r2SCAN predicts that Mn$_5$Fe (Cmmm, orthorhombic) has a shear modulus μ of 53 GPa and a Young's modulus of 133 GPa.
r2SCAN gives LiSr$_2$MgSn$_2$ (P2$_1$/c, monoclinic) a shear modulus μ of 23 GPa and a Young's modulus of 57 GPa.